At the PET-OMat-S (machine-learned potential) level, NbPtGe (space group P2$_{1}$/m) shows an E$_{form}$ of -0.4 eV per atom.
According to r2SCAN+D3(BJ)-ATM, In$_{3}$Al$_{2}$N$_{5}$ (space group R3m) (remark: doubtful: it includes the strain energy of another functional's geometry) has an E$_{form}$ of -0.6 eV per atom.
According to AM05, La$_{2}$AsSe (space group P4/mmm) has an E$_{form}$ of -1.8 eV per atom.
At the DFT-LDA level, Hg$_{4}$Se$_{3}$Te (space group R-3m) (remark: doubtful: it includes the strain energy of another functional's geometry) shows an E$_{form}$ of -0.1 eV per atom.
At the r2SCAN meta-GGA level, ZnAsP (space group Cm) shows an E$_{form}$ of 0.2 eV per atom.
At the RPA@r2SCAN level, Al$_{2}$PAsO$_{8}$ (space group Cmmm) shows an E$_{form}$ of -2.4 eV per atom.
At the GGA-PBEsol level, Sn$_{3}$Si$_{4}$C$_{3}$ (space group R3m) shows an E$_{form}$ of 0.6 eV per atom.
At the r2SCAN+SOC level, KAgSbCl$_{6}$ (space group C2) shows an E$_{form}$ of -1.1 eV per atom.
At the HSE06 hybrid DFT level, Rb$_{2}$LuGaBrCl$_{5}$ (space group P1) shows an E$_{form}$ of -2.0 eV per atom.
According to DFT-LDA, Ag2InO4 (space group I41/a) (remark: doubtful: it includes the strain energy of another functional's geometry) has an E$_{form}$ of -0.8 eV per atom.
At the GGA-PBEsol level, SnGe$_{4}$C$_{7}$ (space group P3m1) shows an E$_{form}$ of 0.7 eV per atom.
At the optB88-vdW level, IrCu$_{5}$ (space group R32) (remark: doubtful: it includes the strain energy of another functional's geometry) shows an E$_{form}$ of 0.1 eV per atom.
At the HSE06 hybrid DFT level, PbHg$_{3}$SeTe$_{3}$ (space group R3m) shows an E$_{form}$ of -0.3 eV per atom.
At the SevenNet-0 (machine-learned potential) level, CrAuSe4 (space group P2/m) shows an E$_{form}$ of -0.3 eV per atom.
At the GGA-PBEsol level, Mg3ZnTe4 (space group Pmm2) shows an E$_{form}$ of -0.7 eV per atom.
According to optB88-vdW, V$_{5}$Ru (space group Cmmm) (remark: doubtful: it includes the strain energy of another functional's geometry) has an E$_{form}$ of -0.2 eV per atom.